First-principles data

Q: What does r²SCAN give for the recoil ejection of Cl from the surface of Si0.5Ge0.5(100)-(2×1), with one H on each dimer atom, then modified (H replaced by Cl: 4.9 per nm²) (kick along the outward normal to the Cl atom, which has 1 Cl-Ge bond to the surface and is outermost, 1.22 nm² cell at 0 K)?
A: The pre-recoil Cl–Ge bond distance between the kicked species and the surface is 2.17 Å and the pre-kick Bader charge of the kicked Cl is -0.52 e.